crystal & symmetry & system & functional & remark & result \\
\hline
Li interstitial in a-Ti42C17N41 & - & initially placed in the largest voids and relaxed, averaged over sites & RPBE on r2SCAN geometries & not checked against measurements; a learned potential made the glass & solution energy (against bulk Li) -0.88 eV \\
Mo interstitial in a-Si4O5N2 & - & for q = 0, averaged over cells with only the lowest-energy site of each counted & HSE06 on r2SCAN geometries & not checked against measurements; a learned potential made the glass & solution energy (against a free Mo atom) -2.46 eV \\
cubic OsAl & Pm-3m & interstitial C atom, lowest-energy site, C coordinated by 2 Al and 4 Os, C referenced to diamond & RPBE on rescaled r2SCAN geometries & not checked against measurements & solution energy (without zero-point energy) 1.54 eV \\
an extra Au atom in amorphous Ta36Si14N50 & - & relaxed from the largest voids, mean over sites & RPBE on r2SCAN geometries & not checked against measurements; a learned potential made the glass; the glass settled further at some sites & solution energy (against bulk Au) 1.42 eV \\
densified SiO2 glass & - & one NH3 molecule, lowest-energy solute site in one amorphous cell, centred 2.07 Å from the nearest atom of the solute-free host, minimum solute–host separation r(H–O) = 1.91 Å & rev-vdW-DF2 on r2SCAN+rVV10 geometries & not checked against measurements; the glass is a bond-switching model & solution energy (from the free gas, negative if bound) -0.66 eV \\
Ru interstitial in a-ZrO2 & - & for q = 0, averaged over cells with only the lowest-energy site of each counted & HSE06 on r2SCAN geometries & not checked against measurements; a learned potential made the glass & solution energy (against a free Ru atom) -2.56 eV \\
TaN & P-6m2 & interstitial B, most stable site, B taken from α-rhombohedral B & r2SCAN+rVV10 on rescaled r2SCAN geometries & not checked against measurements & solution energy (without zero-point energy) 5.59 eV \\
Ti2AlC & P63/mmc & Cu on Al's site & RPBE on r2SCAN geometries & not checked against measurements & solution energy (against bulk Cu and bulk Al) 1.33 eV \\
NiSi & Pnma & Li on Si's site, rich limits set by the pure elements or spontaneous vacancies, ignoring other compounds & optB86b-vdW on r2SCAN geometries & not checked against measurements & solution energy (Ni-rich, Li from bulk Li) -0.55 eV; solution energy (Si-rich, Li from bulk Li) 0.43 eV \\
tetragonal RuO2 (ruthenia) & P42/mnm & H bound to the O vacancy, H coordinated by 3 Ru and 1 O, vacancy formation energy included, H referenced to H2 gas and removed O to elemental O & r2SCAN+rVV10 on rescaled r2SCAN geometries & not checked against measurements; run without spin, though r2SCAN would give the crystal moments & solution energy (without zero-point energy) 2.70 eV; solution energy (with zero-point energy from r2SCAN) 2.74 eV \\
organosilicate glass (SiCOH) with CH3/Si = 2/3 (Si27C18O45H54 model) & - & one NO molecule, lowest-energy solute site in one amorphous cell, centred 3.09 Å from the nearest atom of the solute-free host, minimum solute–host separation r(O–H) = 2.63 Å & r2SCAN on r2SCAN+rVV10 geometries & not checked against measurements; the glass is a bond-switching model; the search can miss sites where the gas takes an electron or reacts & solution energy (from the free gas, negative if bound) -0.13 eV \\
hydrogenated amorphous silicon carbide (a-SiC:H, 42 at.% H, Si40C44H60 cell) & - & one NO molecule, lowest-energy solute site in one amorphous cell, centred 2.18 Å from the nearest atom of the solute-free host, minimum solute–host separation r(O–H) = 1.96 Å & r2SCAN+rVV10 & not checked against measurements; the glass is a bond-switching model; the search can miss sites where the gas takes an electron or reacts & solution energy (from the free gas, negative if bound) -0.03 eV; zero-point correction to the solution energy 0.05 eV \\
tetragonal Ti2N (dititanium nitride) & P42/mnm & O bound to the N vacancy, O coordinated by 6 Ti, vacancy formation energy included, O referenced to O2 gas and removed N to elemental N & PBEsol on rescaled r2SCAN geometries & not checked against measurements & solution energy (without zero-point energy) -1.39 eV; solution energy (with zero-point energy from r2SCAN) -1.35 eV \\
an extra Ga atom in amorphous SiOₓ with x = 1.5 & - & charge 0, mean over cells' lowest sites & DD-PBE0 on r2SCAN geometries & not checked against measurements; the glass is a bond-switching model; the glass settled further in some cells & solution energy (against a free Ga atom) -0.39 eV \\
Hf interstitial in a-Ti42C17N41 & - & initially placed in the largest voids and relaxed, averaged over sites & RPBE on r2SCAN geometries & not checked against measurements; a learned potential made the glass & solution energy (against bulk Hf) -1.58 eV \\
cubic RhAl (rhodium aluminide) & Pm-3m & B bound to the Al vacancy, B neighbouring 4 Rh and 1 Al, vacancy creation included, B from B2H6 precursor giving off H2, Al removed to its elemental phase & PBEsol on rescaled r2SCAN geometries & not checked against measurements & solution energy (without zero-point energy) 3.06 eV; solution energy (with zero-point energy from r2SCAN) 2.70 eV \\
Sb interstitial in a-Si2N2O & - & charge state q = +3, electron chemical potential at midgap, average over the cells' most stable sites & r2SCAN meta-GGA & not checked against measurements; a learned potential made the glass; the guest binds to a flaw of the glass in some cells & solution energy (against bulk Sb) 6.07 eV; solution energy (against a free Sb atom) 3.53 eV \\
Ta & P42/mnm & interstitial Co & r2SCAN meta-GGA & not checked against measurements & solution energy (against bulk Co) 1.44 eV \\
TiSi2O6 glass & - & one H2 molecule, lowest-energy solute site in one amorphous cell, centred 2.41 Å from the nearest atom of the solute-free host, minimum solute–host separation r(H–O) = 2.29 Å & rev-vdW-DF2 on r2SCAN+rVV10 geometries & not checked against measurements; a learned potential made the glass & solution energy (from the free gas, negative if bound) -0.13 eV \\
cubic Al3Sc (scandium trialuminide) & Pm-3m & Ag atom occupying an Al lattice site & optB86b-vdW on r2SCAN geometries & not checked against measurements & solution energy (against bulk Ag and bulk Al) 0.07 eV \\
Na interstitial in a-SiO2 & - & charge state q = +1, electron chemical potential at midgap, average over the cells' most stable sites & PBEsol on r2SCAN geometries & not checked against measurements; a learned potential made the glass & solution energy (against bulk Na) -1.65 eV; solution energy (against a free Na atom) -2.80 eV \\
cubic Au (gold) & Fm-3m & interstitial O atom, lowest-energy site, O coordinated by 4 Au, O from H2O with H2 released & r2SCAN+rVV10 on rescaled r2SCAN geometries & the same calculation in r2SCAN missed its lab check on heats of solution & solution energy (without zero-point energy) 3.64 eV; solution energy (with zero-point energy from r2SCAN) 3.41 eV \\
Ru interstitial in a-Al3O3N & - & charge state q = +4, electron chemical potential at midgap, average over the cells' most stable sites & DD-PBE0 on r2SCAN geometries & not checked against measurements; a learned potential made the glass & solution energy (against a free Ru atom) 0.27 eV \\
hexagonal VN (vanadium(III) nitride) & P-6m2 & Cu atom occupying a N lattice site, rich limits from the elemental reference phases or the onset of spontaneous vacancy formation, neglecting secondary compound phases & r2SCAN meta-GGA & not checked against measurements & solution energy (V-rich, Cu from bulk Cu) 6.19 eV; solution energy (N-rich, Cu from bulk Cu) 8.90 eV \\
orthorhombic Mo2C (molybdenum hemicarbide) & Pbcn & H bound to the C vacancy, H coordinated by 6 Mo, vacancy formation energy included, H referenced to H2 gas and removed C to elemental C & RPBE on rescaled r2SCAN geometries & not checked against measurements & solution energy (without zero-point energy) 0.68 eV; solution energy (with zero-point energy from r2SCAN) 0.71 eV \\
cubic HfN (hafnium(III) nitride) & Fm-3m & Mn atom occupying a Hf lattice site, rich limits from the elemental reference phases or the onset of spontaneous vacancy formation, neglecting secondary compound phases & RPBE on r2SCAN geometries & not checked against measurements & solution energy (Hf-rich, Mn from bulk Mn) 1.93 eV; solution energy (N-rich, Mn from bulk Mn) 1.17 eV \\
nickel interstitial in hydrogenated silicon nitride glass (SiN:H), 20 at.% hydrogen & - & charge state q = +1, electron chemical potential at midgap, average over the cells' most stable sites & DD-PBE0 on r2SCAN geometries & not checked against measurements; the glass is a bond-switching model & solution energy (against a free Ni atom) -2.60 eV \\
trigonal Nb2N (niobium subnitride) & P-31m & Co atom occupying a Nb lattice site, rich limits from the elemental reference phases or the onset of spontaneous vacancy formation, neglecting secondary compound phases & RPBE on r2SCAN geometries & not checked against measurements & solution energy (Nb-rich, Co from bulk Co) 2.28 eV; solution energy (N-rich, Co from bulk Co) 1.06 eV \\
cubic Rh (elemental rhodium) & Fm-3m & W at a substitutional site & r2SCAN meta-GGA & not checked against measurements & solution energy (against bulk W) -1.12 eV \\
Li interstitial in a-Y2Si2O7 & - & charge state q = +1, electron chemical potential at midgap, average over the cells' most stable sites & r2SCAN meta-GGA & not checked against measurements; a learned potential made the glass; the glass settled further in some cells & solution energy (against bulk Li) -2.18 eV; solution energy (against a free Li atom) -3.76 eV \\
hexagonal Ti3SiC2 (titanium carbosilicide) & P63/mmc & Ru atom occupying a Ti lattice site, most favorable crystallographically distinct site & PBEsol on r2SCAN geometries & not checked against measurements & solution energy (against bulk Ru and bulk Ti) 1.90 eV \\
extra indium atom in organosilicate glass (SiCOH) in which every Si bears one methyl group & - & charge state q = +1, electron chemical potential at midgap, average over the cells' most stable sites & DD-PBE0 on r2SCAN geometries & not checked against measurements; the glass is a bond-switching model & solution energy (against a free In atom) -1.40 eV \\